First-principles data

1. Si (Fd-3m) with Cd on 3.12% of the Si sites (1.5×10²¹ cm⁻³), periodic array of neutral dopants, at the undoped r2SCAN lattice, site symmetry -43m: DFT-r2SCAN (remark: not checked against measurements; the moment in the relaxation may come from a coarse k-mesh) total spin moment per impurity 0.86 μB
2. W-doped cubic SrTiO$_3$ (Pm-3m) with 3.7% of the Ti sites substituted (6.2×10²⁰ cm⁻³), periodic array of neutral dopants, at the undoped r2SCAN lattice, site symmetry m-3m: DFT-r2SCAN (remark: not checked against measurements; the moment in the relaxation may come from a coarse k-mesh) total spin moment per impurity 0.29 μB
3. γ-InSe (R3m) with 6.25 at.% of the Se sublattice occupied by Cl (1.1×10^21 cm^-3), layered bulk, periodic neutral impurities, site with 3 In neighbors in the layer's upper half (z), cell held at the host r2SCAN+rVV10 lattice, SOC neglected: HSE06 on r²SCAN+rVV10 geometries (remark: not checked against measurements; unreliable, as the coarse k-mesh may polarize the carriers falsely) total spin moment per impurity 0.70 μB, Cl magnetic moment 0.07 μB, magnetic moment on the nearest neighbors of Cl 0.17 μB
4. Mg_B-doped cubic BN (F-43m) at 1.56% B-site occupancy (1.3×10^21 cm^-3), regularly spaced neutral dopants, constrained to the pristine r2SCAN cell, no SO coupling: DFT-r2SCAN (remark: not checked against measurements; its carriers are neither clearly free nor bound) total spin moment per impurity 0.98 μB, Mg magnetic moment 0.03 μB, magnetic moment on the nearest neighbors of Mg 0.36 μB